Simulation summary

FeSi-type RuSi (space group P2₁3), Ni interstitial defect
functional: DD-RSH-CAM
remark: a lower state may be missing; a charge may not be stable; a further charge may be stable; this method missed its lab check
lowest stable charge: -2 e

HfZrO₄ (space group Cmmm), C-for-Hf substitution
functional: r²SCAN with HSE06 band edges
remark: a further charge may be stable
lowest stable charge: -2 e

tetragonal BaTiO₃, F interstitial defect
functional: DD-RSH-CAM
remark: the perfect host is probably unstable at 0 K; a lower state may be missing; a further charge may be stable; this method missed its lab check
lowest stable charge: -1 e

low quartz (SiO₂), N interstitial defect
functional: DD-RSH-CAM
remark: a lower state may be missing; a further charge may be stable; this method missed its lab check
lowest stable charge: -3 e

GeSi3 (space group P-4m2), interstitial Ti, an ordered alloy
functional: DD-RSH-CAM
remark: a lower state may be missing; this method missed its lab check
lowest stable charge: 0.00 e

Al₇BN₈ (space group Cm), Ta-for-B substitution, atomically ordered alloy
functional: HSE06 hybrid DFT
remark: a charge may not be stable; the carriers may be the host's own
lowest stable charge: -2 e

hexagonal La2O3 (space group P-3m1), Rh on La's site
functional: HSE06 hybrid DFT
remark: a further charge may be stable
lowest stable charge: -4 e

zinc-blende InP (space group F4̄3m), Cr interstitial defect
functional: DD-RSH-CAM
remark: a lower state may be missing; a further charge may be stable; this method missed its lab check
lowest stable charge: 0.00 e

4H-SiC, Ag-for-Si substitution, Wyckoff 2b site, 4-fold coordinated by C, mean neighbour distance 1.89 Å
functional: DD-RSH-CAM
lowest stable charge: -3 e

hafnon (HfSiO₄), F interstitial defect
functional: DD-RSH-CAM
remark: a lower state may be missing; this method missed its lab check
lowest stable charge: -1 e

alpha-Al2O3 (space group R-3c), Cu on Al's site
functional: DD-RSH-CAM
remark: this method missed its lab check
lowest stable charge: -2 e

YAl₃N₄ (space group Cm), Ga-for-Y substitution, atomically ordered alloy
functional: HSE06 hybrid DFT
lowest stable charge: 0.00 e

cubic Y₂O₃, Ti-for-Y substitution, 8a site, CN = 6 (O), d_avg = 2.28 Å
functional: HSE06 hybrid DFT
remark: the carriers may be the host's own; a charge may not be stable; a further charge may be stable; this method missed its lab check
lowest stable charge: -1 e

B-Ta₂O₅, Pt interstitial defect
functional: HSE06 hybrid DFT
remark: a lower state may be missing; a further charge may be stable; this method missed its lab check
lowest stable charge: 0.00 e

GaAl₇N₈ (space group Cm), Pt-for-Al substitution, ordered alloy, Wyckoff position 2a, coordinated by 4 N at an average distance of 1.90 Å
functional: r²SCAN with HSE06 band edges
lowest stable charge: -3 e

zinc-blende GeSi (space group F4̄3m), Fe-for-Si substitution
functional: HSE06 hybrid DFT
remark: a further charge may be stable; a charge may not be stable; this method missed its lab check
lowest stable charge: -2 e

tungstenite (WS₂) (space group P6₃/mmc), Ce-for-W substitution
functional: r²SCAN+rVV10 with HSE06 band edges
remark: not checked against measurements
lowest stable charge: -2 e

rutile TiO₂ (space group P4₂/mnm), Sn-for-Ti substitution
functional: DD-RSH-CAM
lowest stable charge: 0.00 e

zinc-blende InSb (space group F4̄3m), P-for-In substitution
functional: r²SCAN+rVV10 with HSE06 band edges
remark: a further charge may be stable; this method missed its lab check
lowest stable charge: 0.00 e

ZnTe (space group F4̄3m), H-for-Te substitution
functional: DD-RSH-CAM
remark: a charge may not be stable; this method missed its lab check
lowest stable charge: -3 e

Ge₄Se₃S (space group P1̄), As interstitial defect, atomically ordered alloy
functional: r²SCAN+rVV10 with HSE06 band edges
remark: a lower state may be missing; a further charge may be stable
lowest stable charge: -1 e

α-AlF3 (space group R-3c), interstitial O
functional: r²SCAN with HSE06 band edges
remark: a lower state may be missing; the guest may have taken a host atom's site
lowest stable charge: -2 e

fluorite CaF₂, In-for-Ca substitution
functional: HSE06 hybrid DFT
remark: a charge may not be stable; a further charge may be stable; this method missed its lab check
lowest stable charge: -3 e

cubic Sc2O3 (space group Ia-3), Mg on Sc's site, on the 24d site with 6 O neighbours at a mean 2.12 Å
functional: HSE06 hybrid DFT
remark: not checked against measurements
lowest stable charge: -1 e

cubic BAs (space group F-43m), Ni on B's site
functional: HSE06 hybrid DFT
remark: a charge may not be stable; this method missed its lab check
lowest stable charge: -2 e

α-GeTe (space group R3m), B-for-Ge substitution
functional: HSE06 hybrid DFT
remark: a charge may not be stable; this method missed its lab check
lowest stable charge: -1 e

Cu₂O (space group Pn3̄m), Sn-for-Cu substitution
functional: r²SCAN with HSE06 band edges
remark: a charge may not be stable
lowest stable charge: -1 e

MgO (space group Fm-3m), interstitial Ni
functional: HSE06 hybrid DFT
remark: a lower state may be missing; a further charge may be stable; this method missed its lab check
lowest stable charge: 0.00 e

diamond cubic Si (space group Fd3̄m), Ir at a substitutional site
functional: r²SCAN with HSE06 band edges
remark: a charge may not be stable
lowest stable charge: -1 e

2H-MoSe2 (space group P63/mmc), La on Mo's site
functional: r²SCAN+rVV10 with HSE06 band edges
remark: a charge may not be stable; this method missed its lab check
lowest stable charge: -3 e

CuAu-ordered GaAlAs₂, Ge-for-Al substitution, atomically ordered alloy
functional: DD-RSH-CAM
remark: a lower state may be missing; a charge may not be stable; a further charge may be stable; this method missed its lab check
lowest stable charge: -1 e

yttrium aluminum garnet (Y₃Al₅O₁₂), W-for-Y substitution
functional: DD-RSH-CAM
remark: the carriers may be the host's own; a charge may not be stable
lowest stable charge: -1 e